First-principles data

Formula	Space group	Case	Functional	Remark	Result
wurtzite ZnO	#186	Sr(Zn) center, defect conc. 1E20/cm³, charge 0	HSE06 (partly with r²SCAN force constants) + T-matrix and Boltzmann transport	the same calculation in r2SCAN missed its lab check	avg. phonon-defect scattering rate (ΔIFC only, f = 1.5 THz) 9.6 ns⁻¹; avg. phonon-defect scattering rate (ΔIFC only, f = 2 THz) 70 ns⁻¹; avg. phonon-defect scattering rate (ΔIFC only, f = 3 THz) 51 ns⁻¹; avg. phonon-defect scattering rate (ΔIFC only, f = 4 THz) 30 ns⁻¹
Re-substituted β-Ga2O3 (C2/m, Re on Ga sites, Re/(Re+Ga) = 8.33 at.%, 3.2×10²¹ cm⁻³)	-	charge-neutral periodic doping, site bonded to 6 oxygen atoms, cell fixed to the undoped r2SCAN lattice, no spin-orbit interaction	r2SCAN meta-GGA	not checked against measurements; dopant states pin the Fermi level, so the carrier count is an estimate	Fermi level position above the CBM 0.649 eV
freestanding polar orthorhombic (Pmn2_1) HfO2 (101) slab with 6 cation layers	-	orientation indexed to a 3.4 × 5.1 × 3.8 Å cell, 1 H2O taken up at each surface in every 26 Å² lateral cell, face naming from the as-cut polarization	r²SCAN on r²SCAN+rVV10 geometries	not checked against measurements; the film left that phase as it relaxed, and what it became depends on the search	surface excess energy per unit area relative to the parent crystal and gaseous H2O at 0 K, averaged over both sides 0.291 J/m2; formation energy relative to monoclinic P21/c bulk and gas-phase H2O at 0 K 204.3 meV per cation
(101)-oriented alpha-cristobalite SiO2 with 4.9 Q3 Si-OH surface sites per nm²	-	band of the O-H stretch of hydrogen-bonded OH bonded to Hf and Si (one mode per cell) at the reacting site after the step O-H* + HfI4 → O-HfI3* + HI, computational cell 1.6 nm² in area	rev-vdW-DF2	such values missed their lab check in r2SCAN+rVV10; the product may have lower forms	harmonic wavenumber 3341 cm-1
otherwise H-passivated AlN(0001) slab with the 2×2 N-adatom structure	-	reaction C2H5* + H* → C2H6(g) (recombinative desorption) at an adatom and the nearest rest atom (N-C2H5 and Al-H), slab model with a 1.00 nm² lateral cell	RPBE//r²SCAN+rVV10	not checked against measurements	energy of reaction to the separated products 1.25 eV; reaction energy with products still adsorbed 1.42 eV; desorption energy of the volatile product -0.18 eV
a-GaZnO (Ga:Zn = 1:2)	-	Zn atom (bonded to 4 O; 3.24 Å from the defect) at interstitial H (charge -1; as a hydroxyl; nearest metals Ga at 2.5 Å, Zn at 2.6 Å, Zn at 2.7 Å, Zn at 2.8 Å and Ga at 2.8 Å)	r2SCAN meta-GGA	not checked against measurements; a learned potential made the glass; metals trap two of the electrons, and in HSE06 such forms are almost never as stable as charge +1; without the cell's charged background, about 0.2 eV higher per unit of positive charge; with the core hole its sign may differ	initial-state zinc 1s core-electron binding energy minus its mean value in the film without defects -0.14 eV; change in the atom's initial-state Zn 1s binding energy on introducing the defect -0.02 eV
single Y adatom on clean TiN(100)	-	-	rev-vdW-DF2	the same calculation in r2SCAN+rVV10 missed its lab check on barriers; the program warned about an electronic state	E_d (hopping, easiest direction) 0.084 eV
NH3-assisted hydrolysis of the Si–O bond in Si(OH)3-OH in water	-	microsolvated by 3 extra waters, 1 mol/L etchant, associative route	ωB97M-V/C-PCM//B3LYP-D4	this method missed its lab check; in ωB97M-V/SMD it lies below a neighboring minimum, so is no barrier from that side	ΔG of TS2 vs. separated reactants (H transfer, 25 °C) 54.6 kJ mol⁻¹; Gibbs energy ΔG of transition state 3 (hydrogen transfer step) with respect to infinitely separated reactants at 25 °C 53.6 kJ mol⁻¹